Computed values

AlNbW6 [P4/mmm] was studied in HSE06, where its calculated band gap equals 0.00 eV.
Within OFR2, platinum [R-3m] is found to have a density of states within about 0.2 eV of the Fermi level of 1.801 states/eV per atom and a mean Fermi velocity of 3.584 10⁵ m/s.
VCo4Ga3 [Cmcm] (at 10 GPa) was studied in r2SCAN, where its density of states within about 0.4 eV of the Fermi level equals 0.454 states/eV per atom, its spin polarisation near the Fermi level equals 55.91 % and its largest spin moment on one atom equals 0.710 μB.
Within PBEsol, K2AlInSb2 [Cm] is found to have a formation energy of -0.32 eV per atom.
Al2AsP [P-4m2] was studied in r2SCAN, where its lowest optical phonon at the zone centre (negative if imaginary) equals 94.58 cm⁻¹.
Cu2Ni2Zn [R-3m] was studied in HSE06, where its formation energy equals 0.00 eV per atom.
BiFeO6Y2 [R3] was studied in PBEsol (remark: not the ground state), where its formation energy equals -2.35 eV per atom.
Within rMS-RPBEl, L12 TaCo3 [Pm-3m] (+3% uniaxial strain along [111]) is found to have a density of states within about 0.2 eV of the Fermi level of 0.679 states/eV per atom, a mean Fermi velocity of 2.944 10⁵ m/s, an energy relative to the unstrained cell of 14.26 meV/atom and a uniaxial stress, positive in tension of 12.96 GPa.
Within r2SCAN, AlAs3In5Sb3 [P3m1] is found to have a volume of 30.9 Å³ per atom.
Within r2SCAN+rVV10, La4PbAsTe2 [P2/m] is found to have a density of states within about 0.2 eV of the Fermi level of 0.336 states/eV per atom.
Ga3Nb4 [I4/mmm] was studied in PET-OMat-S (machine-learned potential), where its lowest optical phonon at the zone centre (negative if imaginary) equals 59.51 cm⁻¹.
Sc4SbS2 [Cmcm] (-3% biaxial strain in the (001) plane) was studied in PET-OMAD-S (machine-learned potential), where its volume equals 19.1 Å³ per atom.